Formula  Case  Method  Remark  Stable charge with the Fermi level at the VBM of 4H-SiC [e]  Stable charge with the Fermi level at the CBM of 4H-SiC [e]
interstitial H near the interface of nitrided SiO2 on 4H-SiC(11-20)  1.5 Å into the 4H-SiC from interface 2, bonded to 1 N at charge +1, bonded to 2 Si at charge -1  hybrid DFT (HSE06)  one site in one model; shallow levels aren't counted; its depth differs with its charge  1  -1